PBEsol ΔSCF on r2SCAN+rVV10 geometries predicts that a surface Ti atom (bonded to 5 N, and to Cl of the adsorbate; level with the adsorbate-free surface's top heavy atom) beside reacted SiMe3Cl (split into C3H9Si (on N and Ti) and Cl (on Ti)) on bare TiN(100) (coverage 0.86 per nm²) (remark: its lab check passed, but had no case like this; other products may be lower) has a Ti 2p3/2 relative binding energy (substrate line set to zero) of 0.34 eV.

r2SCAN ΔSCF on r2SCAN+rVV10 geometries gives a surface Ti atom (bonded to 5 Si, and to O of the adsorbate; level with the adsorbate-free surface's top heavy atom) beside reacted O2 (split into 2 × O (on Si and Ti)) on bare C54-TiSi2(001) (coverage 0.64 per nm²) (remark: its lab check passed, but had no case like this; the thin slab distorts; the surface is metastable, as it has a lower form; other products may be lower) a Ti 2p3/2 relative binding energy (substrate line set to zero) of 0.99 eV, a Ti 2p3/2 BE shift from the substrate line (initial-state part only) of 1.17 eV and a Ti 2p3/2 final-state shift vs. the substrate line of -0.18 eV.